Simulation summary

trigonal Hf2Zr2CN3 (#156)
functional: SevenNet-l3i5 (machine-learned potential)
isotropic shear modulus μ (Hill approximation): 122.8 GPa
Young's modulus (Voigt–Reuss–Hill average): 316.1 GPa
elastic stiffness constant C11: 429.6 GPa
elastic stiffness constant C12: 169.3 GPa
elastic stiffness constant C13: 143.1 GPa
elastic stiffness constant C33: 460.9 GPa

tetragonal NaLiTe (#129)
functional: PET-OMAD-S (machine-learned potential)
isotropic shear modulus μ (Hill approximation): 14.52 GPa
Young's modulus (Voigt–Reuss–Hill average): 36.16 GPa
elastic stiffness constant C11: 48.36 GPa
elastic stiffness constant C12: 7.78 GPa
elastic stiffness constant C13: 15.06 GPa
elastic stiffness constant C33: 40.49 GPa

monoclinic CaMnSe2O8 (#12)
functional: DFT-PBEsol
isotropic shear modulus μ (Hill approximation): 26.95 GPa
Young's modulus (Voigt–Reuss–Hill average): 68.70 GPa
largest local magnetic moment (spin contribution): 4.171 μB
Poisson's ratio from the Hill-averaged bulk and shear moduli: 0.275
longitudinal wave velocity of the polycrystalline aggregate: 4.802 km/s
transverse sound velocity vt of the polycrystalline aggregate: 2.676 km/s

monoclinic Ge5SSe4 (#12)
functional: PET-MAD-S 1.6 (machine-learned potential)
isotropic shear modulus μ (Hill approximation): 36.27 GPa
Young's modulus (Voigt–Reuss–Hill average): 89.91 GPa
Poisson's ratio from the Hill-averaged bulk and shear moduli: 0.239
longitudinal wave velocity of the polycrystalline aggregate: 4.433 km/s
transverse sound velocity vt of the polycrystalline aggregate: 2.595 km/s
Debye temperature ΘD from the average sound velocity: 306.1 K

monoclinic CsRbSn2O3 (#5)
functional: MACE-MPA-0 (machine-learned potential)
isotropic shear modulus μ (Hill approximation): 9.01 GPa
Young's modulus (Voigt–Reuss–Hill average): 22.71 GPa
Poisson's ratio from the Hill-averaged bulk and shear moduli: 0.260
longitudinal wave velocity of the polycrystalline aggregate: 2.508 km/s
transverse sound velocity vt of the polycrystalline aggregate: 1.429 km/s
Debye temperature ΘD from the average sound velocity: 157.5 K

orthorhombic In3Al2P5 (#44)
functional: PET-MAD-S 1.6+D3(BJ) (machine-learned potential)
isotropic shear modulus μ (Hill approximation): 36.14 GPa
Young's modulus (Voigt–Reuss–Hill average): 92.92 GPa
Poisson's ratio from the Hill-averaged bulk and shear moduli: 0.285
empirical Vickers hardness estimate: 5.457 GPa
longitudinal wave velocity of the polycrystalline aggregate: 5.507 km/s
transverse sound velocity vt of the polycrystalline aggregate: 3.017 km/s

Pb3MgSe4 (R-3m)
functional: DFT-PBEsol
isotropic shear modulus μ (Hill approximation): 28.43 GPa
Young's modulus (Voigt–Reuss–Hill average): 72.99 GPa
elastic stiffness constant C11: 88.18 GPa
elastic stiffness constant C12: 35.41 GPa
elastic stiffness constant C13: 43.56 GPa

cubic Sr2AuP (#225)
functional: PET-OMAD-S (machine-learned potential)
isotropic shear modulus μ (Hill approximation): 29.17 GPa
Young's modulus (Voigt–Reuss–Hill average): 73.11 GPa
elastic stiffness constant C11: 106.9 GPa
elastic stiffness constant C12: 20.60 GPa
elastic stiffness constant C44: 22.35 GPa
Poisson's ratio from the Hill-averaged bulk and shear moduli: 0.253

tetragonal Ta2Zr5 (#139)
functional: PET-MAD-S 1.6 (machine-learned potential)
isotropic shear modulus μ (Hill approximation): 30.51 GPa
Young's modulus (Voigt–Reuss–Hill average): 81.70 GPa
elastic stiffness constant C11: 122.6 GPa
elastic stiffness constant C12: 66.78 GPa
elastic stiffness constant C13: 71.38 GPa
elastic stiffness constant C33: 99.80 GPa

tetragonal Ti4GeSi (#97)
functional: PET-OMat-S (machine-learned potential)
isotropic shear modulus μ (Hill approximation): 91.61 GPa
Young's modulus (Voigt–Reuss–Hill average): 223.7 GPa
elastic stiffness constant C11: 229.0 GPa
elastic stiffness constant C12: 95.28 GPa
elastic stiffness constant C13: 73.26 GPa
elastic stiffness constant C33: 261.4 GPa

tetragonal TiNiPd2 (#123)
functional: PET-OMat-S (machine-learned potential)
isotropic shear modulus μ (Hill approximation): 88.99 GPa
Young's modulus (Voigt–Reuss–Hill average): 229.4 GPa
elastic stiffness constant C11: 265.8 GPa
elastic stiffness constant C12: 145.2 GPa
elastic stiffness constant C13: 138.0 GPa
elastic stiffness constant C33: 255.8 GPa

scheelite-type barium molybdate(VI)
functional: PET-OMAD-S (machine-learned potential)
isotropic shear modulus μ (Hill approximation): 24.13 GPa
Young's modulus (Voigt–Reuss–Hill average): 63.80 GPa
elastic stiffness constant C11: 92.07 GPa
elastic stiffness constant C12: 53.81 GPa
elastic stiffness constant C13: 42.62 GPa
elastic stiffness constant C33: 80.32 GPa

rhombohedral MgGa4As4Se (#160)
functional: PET-OMAD-S+D3(BJ) (machine-learned potential)
isotropic shear modulus μ (Hill approximation): 28.88 GPa
Young's modulus (Voigt–Reuss–Hill average): 75.45 GPa
elastic stiffness constant C11: 115.2 GPa
elastic stiffness constant C12: 43.13 GPa
elastic stiffness constant C13: 35.42 GPa
elastic stiffness constant C33: 125.1 GPa

trigonal BaCa2P2 (#164)
functional: PET-OMAD-S (machine-learned potential)
isotropic shear modulus μ (Hill approximation): 22.81 GPa
Young's modulus (Voigt–Reuss–Hill average): 57.49 GPa
elastic stiffness constant C11: 70.22 GPa
elastic stiffness constant C12: 30.25 GPa
elastic stiffness constant C13: 26.81 GPa
elastic stiffness constant C33: 54.54 GPa

orthorhombic Ti3HfC3N (#38)
functional: SevenNet-l3i5 (machine-learned potential)
isotropic shear modulus μ (Hill approximation): 174.6 GPa
Young's modulus (Voigt–Reuss–Hill average): 423.3 GPa
Poisson's ratio from the Hill-averaged bulk and shear moduli: 0.212
longitudinal wave velocity of the polycrystalline aggregate: 8.123 km/s
transverse sound velocity vt of the polycrystalline aggregate: 4.912 km/s
Debye temperature ΘD from the average sound velocity: 734.2 K

orthorhombic Ba2AgMg (#38)
functional: SevenNet-l3i5 (machine-learned potential)
isotropic shear modulus μ (Hill approximation): 7.93 GPa
Young's modulus (Voigt–Reuss–Hill average): 17.66 GPa
Poisson's ratio from the Hill-averaged bulk and shear moduli: 0.113
longitudinal wave velocity of the polycrystalline aggregate: 2.152 km/s
transverse sound velocity vt of the polycrystalline aggregate: 1.421 km/s
Debye temperature ΘD from the average sound velocity: 132.2 K

hexagonal Li6SbAs (#187), m/n superlattice, m = 1, n = 1
functional: PET-OMAD-S (machine-learned potential)
isotropic shear modulus μ (Hill approximation): 25.42 GPa
Young's modulus (Voigt–Reuss–Hill average): 59.84 GPa
highest phonon frequency at q = 0 for the cell used in the calculation: 458.1 1/cm
Poisson's ratio from the Hill-averaged bulk and shear moduli: 0.177
longitudinal wave velocity of the polycrystalline aggregate: 4.790 km/s
transverse sound velocity vt of the polycrystalline aggregate: 3.000 km/s

cubic TaNi2In (#225)
functional: MACE-MPA-0 (machine-learned potential)
isotropic shear modulus μ (Hill approximation): 56.46 GPa
Young's modulus (Voigt–Reuss–Hill average): 152.8 GPa
elastic stiffness constant C11: 206.9 GPa
elastic stiffness constant C12: 156.9 GPa
elastic stiffness constant C44: 96.46 GPa
Poisson's ratio from the Hill-averaged bulk and shear moduli: 0.353

LaYPS (R3m)
functional: PET-OMAD-S (machine-learned potential)
isotropic shear modulus μ (Hill approximation): 37.78 GPa
Young's modulus (Voigt–Reuss–Hill average): 99.07 GPa
elastic stiffness constant C11: 134.9 GPa
elastic stiffness constant C12: 53.60 GPa
elastic stiffness constant C13: 72.43 GPa
elastic stiffness constant C33: 119.8 GPa

monoclinic CsK3Au2BiSb (#6)
functional: SevenNet-l3i5 (machine-learned potential)
remark: doubtful: it relaxed to a cell whose proportions differ from the given one's by over 8%
isotropic shear modulus μ (Hill approximation): 3.67 GPa
Young's modulus (Voigt–Reuss–Hill average): 10.07 GPa
highest phonon frequency at q = 0 for the cell used in the calculation: 180.9 1/cm
CsK3Au2Sb2–CsK3Au2Bi2 mixing energy (Pm endmembers as reference): 0.778 meV per atom
Poisson's ratio from the Hill-averaged bulk and shear moduli: 0.374
longitudinal wave velocity of the polycrystalline aggregate: 1.865 km/s

orthorhombic RbBa2TaO5 (#71)
functional: DFT-PBEsol
isotropic shear modulus μ (Hill approximation): 35.55 GPa
Young's modulus (Voigt–Reuss–Hill average): 94.23 GPa
Poisson's ratio from the Hill-averaged bulk and shear moduli: 0.325
longitudinal wave velocity of the polycrystalline aggregate: 4.571 km/s
transverse sound velocity vt of the polycrystalline aggregate: 2.326 km/s

scheelite-type CaMoO4 (I41/a)
functional: DFT-PBEsol
isotropic shear modulus μ (Hill approximation): 36.46 GPa
Young's modulus (Voigt–Reuss–Hill average): 95.29 GPa
elastic stiffness constant C11: 144.4 GPa
elastic stiffness constant C12: 65.37 GPa
elastic stiffness constant C13: 49.22 GPa
elastic stiffness constant C33: 126.8 GPa
expt.: shear modulus = 40 GPa (tetragonal, single crystal, 298 K, Hill average of single-crystal constants, adiabatic, ultrasonic pulse), Young's modulus = 103 GPa, C11 = 144 GPa (powellite, single crystal, 298 K), C12 = 66 GPa (tetragonal 4/m, single crystal), C13 = 47 GPa (powellite, single crystal, 298 K), C33 = 126 GPa (single crystal, 293 K)

monoclinic CdHgZnTe3 (#8)
functional: PET-OMat-S (machine-learned potential)
isotropic shear modulus μ (Hill approximation): 15.62 GPa
Young's modulus (Voigt–Reuss–Hill average): 40.98 GPa
Poisson's ratio from the Hill-averaged bulk and shear moduli: 0.312
longitudinal wave velocity of the polycrystalline aggregate: 3.042 km/s
transverse sound velocity vt of the polycrystalline aggregate: 1.590 km/s
Debye temperature ΘD from the average sound velocity: 163.3 K

tetragonal Zr2RuZn2 (#139)
functional: PET-OMat-S (machine-learned potential)
isotropic shear modulus μ (Hill approximation): 33.08 GPa
Young's modulus (Voigt–Reuss–Hill average): 90.30 GPa
elastic stiffness constant C11: 183.2 GPa
elastic stiffness constant C12: 97.27 GPa
elastic stiffness constant C13: 77.03 GPa
elastic stiffness constant C33: 146.0 GPa